Calculated properties

At the MACE-MPA-0 (machine-learned potential) level, Nb5Zn intermetallic [P4/mmm] shows a formation energy of 0.04 eV/atom.
According to PBEsol+SOC, TaW3Se5Te3 [P3m1] has a density of states within about 0.4 eV of the Fermi level of 0.506 states/eV per atom.
At the PBEsol level, CaZnGa3 intermetallic [I-4m2] shows a lowest optical phonon at the zone centre (negative if imaginary) of 60.88 cm⁻¹.
At the r²SCAN level, Al2GaP2As [Imm2] shows a density of 3.404 g/cm³, a mean distance to the nearest neighbour of 2.387 Å, a lattice constant a of 3.915 Å, a lattice constant b of 3.915 Å, a lattice constant c of 16.59 Å and a mean distance from the Al site to its 4 nearest neighbours of 2.391 Å.